{"formula": "Ti2CoCu", "sg": "P4/mmm", "xc": "LDA", "electronic density of states near the Fermi level (within about 0.2 eV) [states/eV per atom]": 1.402, "⟨vF⟩ [10⁵ m/s]": 2.400, "maximum spin magnetic moment on a single atom [Bohr magnetons]": 0.001}
{"formula": "TiPt2S2Se4", "sg": "P-3m1", "case": "+2% biaxial strain in the (0001) plane", "xc": "rev-vdW-DF2", "electronic density of states near the Fermi level (within about 0.2 eV) [states/eV per atom]": 0.435, "strain energy per atom [meV per atom]": 7.497, "mean in-plane normal stress in the tension-positive convention [GPa]": 2.931}
{"formula": "Au5Cr3", "sg": "No. 65", "xc": "r²SCAN", "remark": "not the ground state", "electronic density of states near the Fermi level (within about 0.2 eV) [states/eV per atom]": 0.447, "spin polarization near the Fermi level [%]": 26.84, "maximum spin magnetic moment on a single atom [Bohr magnetons]": 3.977}
{"formula": "Ag3Mg5", "sg": "No. 65", "xc": "LDA", "electronic density of states near the Fermi level (within about 0.2 eV) [states/eV per atom]": 0.282}
{"formula": "IrCoTa", "sg": "No. 63", "case": "in the unit cell of TaCoNi", "xc": "vdW-DF", "electronic density of states near the Fermi level (within about 0.2 eV) [states/eV per atom]": 0.778}
{"formula": "S (sulfur)", "sg": "No. 166", "case": "under 1.5 GPa", "xc": "LDA", "electronic density of states near the Fermi level (within about 0.2 eV) [states/eV per atom]": 0.283, "⟨vF⟩ [10⁵ m/s]": 9.391}
{"formula": "Al5Ni4Rh", "sg": "No. 156", "case": "under 2 GPa", "xc": "r²SCAN", "electronic density of states near the Fermi level (within about 0.2 eV) [states/eV per atom]": 0.547}
{"formula": "NiCu3", "sg": "Pmm2", "case": "on the lattice of AuCu3", "xc": "r²SCAN", "electronic density of states near the Fermi level (within about 0.2 eV) [states/eV per atom]": 0.598, "⟨vF⟩ [10⁵ m/s]": 4.271}
{"formula": "Sn4AgAuPd4", "sg": "No. 6", "xc": "r2SCAN+rVV10", "electronic density of states near the Fermi level (within about 0.2 eV) [states/eV per atom]": 0.320}
{"formula": "InNi4", "sg": "No. 74", "xc": "PBEsol+SOC", "electronic density of states near the Fermi level (within about 0.2 eV) [states/eV per atom]": 1.121, "maximum spin magnetic moment on a single atom [Bohr magnetons]": 0.288, "maximum on-site orbital magnetic moment (absolute value) [Bohr magnetons]": 0.021}
{"formula": "CoNiAgCu", "sg": "Pmm2", "case": "+1% uniaxial strain along [001]", "xc": "r²SCAN", "electronic density of states near the Fermi level (within about 0.2 eV) [states/eV per atom]": 0.682, "⟨vF⟩ [10⁵ m/s]": 3.822, "spin polarization near the Fermi level [%]": -58.46, "maximum spin magnetic moment on a single atom [Bohr magnetons]": 2.090, "mL (most magnetic element) [Bohr magnetons]": 0.095, "strain energy per atom [meV per atom]": 0.707}
{"formula": "Mo3Ru", "sg": "No. 11", "case": "under 12 GPa", "xc": "r²SCAN", "electronic density of states near the Fermi level (within about 0.2 eV) [states/eV per atom]": 0.840}
{"formula": "V5Nb", "sg": "No. 164", "xc": "HLE17", "electronic density of states near the Fermi level (within about 0.2 eV) [states/eV per atom]": 1.941}
{"formula": "Rh4Cr3", "sg": "No. 139", "case": "+1.5% isotropic strain within the (001) plane", "xc": "LAK", "electronic density of states near the Fermi level (within about 0.2 eV) [states/eV per atom]": 0.962}
{"formula": "SnInAg", "sg": "No. 216", "case": "in the unit cell of CuInSn", "xc": "HSE06", "electronic density of states near the Fermi level (within about 0.2 eV) [states/eV per atom]": 0.268, "⟨vF⟩ [10⁵ m/s]": 14.12}
{"formula": "Y3PdIn5", "sg": "P-62m", "case": "+1.5% uniaxial strain along [1-100]", "xc": "LDA", "electronic density of states near the Fermi level (within about 0.2 eV) [states/eV per atom]": 0.346}